First-principles data

K2Zr(AsO4)2 in P-3 was studied in r2SCAN, where its Zr quadrupolar coupling magnitude equals 3.36 MHz, its highest nuclear quadrupole resonance frequency of zirconium equals 1.01 MHz, its principal EFG component V_zz at the As site equals -6.26 ×10²¹ V/m², its EFG asymmetry (As) equals 0.00, its As quadrupolar coupling magnitude equals 47.1 MHz and its highest nuclear quadrupole resonance frequency of arsenic equals 23.5 MHz. Within r2SCAN, TiNb5Pt2 in No. 115 is found to have an incompressibility of 211 GPa. Mg3TiAu4 in No. 47 was studied in r2SCAN, where its elastic stiffness constant C11 equals 127 GPa, its elastic stiffness constant C12 equals 89.1 GPa, its elastic stiffness constant C13 equals 88.1 GPa, its elastic stiffness constant C22 equals 131 GPa, its elastic stiffness constant C23 equals 90.3 GPa and its elastic stiffness constant C33 equals 132 GPa. Within r²SCAN+rVV10, Ba6Bi2PTe in No. 14 is found to have a Ba 5p electron count per atom (filled states) of 6.0, a DOS-weighted average of E − E_F over occupied Ba 5p states of -14.53 eV, a Bi 6s electron count per atom (filled states) of 1.9, a DOS-weighted average of E − E_F over occupied Bi 6s states of -10.37 eV, a Bi 6p electron count per atom (filled states) of 4.9 and a DOS-weighted average of E − E_F over occupied Bi 6p states of -1.83 eV. Within r2SCAN, Hf3Cu2Zn7 in No. 166 is found to have a nearest-neighbour bond length d(Cu–Zn) of 2.47 angstrom, a minimum Zn–Zn interatomic distance of 2.50 angstrom, a nearest-neighbour bond length d(Hf–Cu) of 2.94 angstrom and a nearest-neighbour bond length d(Hf–Zn) of 2.95 angstrom. Y6PtAg5 in No. 65 was studied in r2SCAN, where its optical dielectric constant (real part, 633 nm) equals -3.8 and its imaginary part of the dielectric function at 633 nm equals 6.0. NiPd3Au2 in No. 65 was studied in r2SCAN, where its maximum sphere-projected spin moment equals 1.10 μ_B. Within HSE06+SOC, Hg2Ge2AsP3 in No. 5 is found to have a m_e* (lightest direction) of 0.039 m_e, a conduction-band effective mass along the heaviest axis of 0.056 m_e, an n-type DOS effective mass of 0.045 m_e, an effective density of states in the conduction band at 300 K of 2.4e+17 per cm³, an effective mass (holes) of 0.21 m_e and an effective mass of holes m_h along the lowest-mass direction of 0.11 m_e.